Computed values

[hybrid DFT (HSE06)] Bi2O5 (C2/c): calculated E_g (direct) = 0.44 eV
[r2SCAN+U] Mn₂TiO₆ (P-31m): net magnetic moment μ = 0.00 μB/atom
[DFT (r2SCAN)] LiCaPO₄ (lithium calcium phosphate) (P6₁): modulus of elasticity in shear = 47 GPa, tensile modulus = 117 GPa
[DFT (r2SCAN)] cubic calcium nitride: modulus of elasticity in shear = 36 GPa, tensile modulus = 93 GPa
[DFT (r2SCAN)] C40 tantalum disilicide(10-13) surface (P6₄22): E_surf = 2.32 J/m2
[DFT (r2SCAN)] L10 MnPd(212) surface (P4/mmm): work function φ = 4.22 eV
[DFT (r2SCAN)] Cr₅BeB₄ (P4/m): modulus of elasticity in shear = 233.5 GPa, tensile modulus = 555 GPa
[DFT (r2SCAN)] B2 FeCo (Pm-3m): maximum local magnetic moment = 3.09 μ_B, net magnetization = 2.46 T, absolute spin polarisation at the Fermi level = 18 %, ferromagnetic stabilization energy relative to the lowest competing magnetic order = 339 meV per magnetic atom; vs experiment: ordered moment = 3 μB (B2, for Fe, ordered alloy, approximate value, polarised neutron diffraction), saturation magnetisation = 2.433 T (wairauite)
[DFT (r2SCAN)] spinel ZnV₂S₄: net magnetic moment μ = 0.00 μB/atom
[DFT (r2SCAN)] Sc2Al (P63/mmc), (11-24) surface: E_surf = 1.43 J/m2
[DFT (r2SCAN)] half-Heusler ZrPdPb(111) surface: E_surf = 1.56 J/m2
[r2SCAN+DMFT at 600 K with a fixed double counting] Ni₃Rh₄ (I4/mmm), double counting: fixed, kelvin: 600: proportion of states on the magnetic ions at the poorer edge of the DMFT band gap, defined as 0 if the gap is absent or set by a broad band = 0.00 %